{"formula": "rhombohedral ordered Mg0.4Zn0.6S0.6Te0.4", "sg": "R3m", "xc": "AM05", "hole eff. mass (directional harmonic avg.) [mₑ]": 0.309}